Computed values

## C18H14N2O [C2/c, No. 15]
HSE06 results
calculated band gap: 2.63 eV